Simulation summary

formula; space group; method; longitudinal speed of sound in a polycrystal [km/s]; transverse speed of sound in a polycrystal [km/s]; elastic Debye temperature [K]; experiment
diamond-cubic germanium; -; CHGNet 0.3.0 (machine-learned potential); 3.412; 0.875; 103.3; longitudinal speed of sound = 5400 m/s (low frequency), transverse speed of sound = 3.2 km/s (cubic), Debye temperature = 374 K
FeCoNi; I4mm; GGA-PBE; 5.566; 2.668; 398.9; -
monoclinic ordered In0.4Al0.2Ga0.4As0.8Sb0.2; Cm, no. 8; PET-OMAD-S (machine-learned potential); 4.253; 2.343; 262.5; -
monoclinic ordered InAs0.25Sb0.5P0.25; Pm, no. 6; PET-OMat-S+D3(BJ) (machine-learned potential); 3.734; 1.933; 205.1; -
monoclinic OsRuP4; P2_1/c, no. 14; GGA-PBEsol; 7.306; 4.423; 597.8; -
cubic Ba2ZnTeO6; Fm-3m, no. 225; MACE-MPA-0 (machine-learned potential); 4.846; 2.514; 345.6; -
Li2Ag2SO; Immm; r²SCAN; 3.733; 1.367; 179.3; -
rocksalt lead selenide; -; GGA-PBEsol; 3.346; 1.881; 204.3; longitudinal speed of sound = 3200 m/s, or 3.2 km/s (300 K, ultrasonic pulse-echo), transverse speed of sound = 1750 m/s (300 K, ultrasonic pulse-echo), Debye temperature = 144 K